Within r²SCAN+D3(BJ), a neutral Se-on-Pt antisite (site 2 of 3) in Pt5Se8Te2 in P-3m1 (45-atom cell) is found to have a density of states within about 0.4 eV of the Fermi level of 0.271 states/eV per atom. Within r2SCAN, Co3Sn4 in R-3m is found to have a density of states within about 0.4 eV of the Fermi level of 0.821 states/eV per atom. Zn incorporated on the Ni sublattice (Zn_Ni) in MgNi2In4 in R-3m (1 out of 8) was studied in GAM, where its density of states within about 0.4 eV of the Fermi level equals 0.507 states/eV per atom. A neutral H interstitial in In2AlN2As in P3m1 (24-atom cell) was studied in HISS, where its density of states within about 0.4 eV of the Fermi level equals 0.074 states/eV per atom. Within HSE06, CaCo4P2 in P4_2/mnm (remark: doubtful: a missing or small moment may come from starting with too little spin, or none) is found to have a density of states within about 0.4 eV of the Fermi level of 0.441 states/eV per atom. Cd substituting for Hf (14-fold site) in Hf3AlN in Cmcm (1 in 18) was studied in OFR2, where its density of states within about 0.4 eV of the Fermi level equals 0.510 states/eV per atom. A neutral vacancy on the Bi sublattice (V_Bi) in Sc6PtBi2 in P31m (calculated in a cell of 27 atoms) was studied in HSE06, where its density of states within about 0.4 eV of the Fermi level equals 0.829 states/eV per atom. Within r2SCAN, a neutral vacancy on the Si sublattice (V_Si) (5-fold site) in La2Ir4GeSi3 in P-4m2 (calculated in a cell of 30 atoms) is found to have a density of states within about 0.4 eV of the Fermi level of 0.464 states/eV per atom. Within HSE06, Pt substituting for Pd in Sr2Pd2Ag in P4/mbm (1 in 12) is found to have a density of states within about 0.4 eV of the Fermi level of 0.379 states/eV per atom. A neutral vacancy on the Pd sublattice (V_Pd) (next to 1 Au, 8 Pd and 3 Pt) in PtPd6Au2 in C2/m (calculated in a cell of 36 atoms) was studied in r2SCAN, where its density of states within about 0.4 eV of the Fermi level equals 1.328 states/eV per atom. Within PBEsol, ScPt9Sn2 in P4/mmm is found to have a density of states within about 0.4 eV of the Fermi level of 0.464 states/eV per atom. Within PBEsol, a neutral Cu-on-Ir antisite in La2Ir2Cu in C2/m (30-atom cell) (remark: doubtful: it relaxed to a cell whose proportions differ from the given one's by over 8%) is found to have a density of states within about 0.4 eV of the Fermi level of 0.646 states/eV per atom. Within r²SCAN+rVV10, Sb incorporated on the Sn sublattice (Sb_Sn) in antiperovskite Co3SnC (1 out of 7) is found to have a density of states within about 0.4 eV of the Fermi level of 0.510 states/eV per atom, a spin polarisation near the Fermi level of -30.64 %, a net spin moment of the cell of 20.04 μB and a largest spin moment on one atom of 0.995 μB. A neutral vacancy on the C sublattice (v_C) (next to 6 Ta) in V2HfTa2C5 in R3m (calculated in a cell of 40 atoms) was studied in PBEsol, where its density of states within about 0.4 eV of the Fermi level equals 0.395 states/eV per atom. Within HSE06, a neutral vacancy on the Zn sublattice (V_Zn) in Ca3Ag2Zn2P4 in P-3m1 (calculated in a cell of 33 atoms) is found to have a density of states within about 0.4 eV of the Fermi level of 0.196 states/eV per atom. Within r²SCAN+SOC, a Bi atom occupying an Al lattice site in Ta3AlC2 in P63/mmc (1 in 8) is found to have a density of states within about 0.4 eV of the Fermi level of 0.253 states/eV per atom.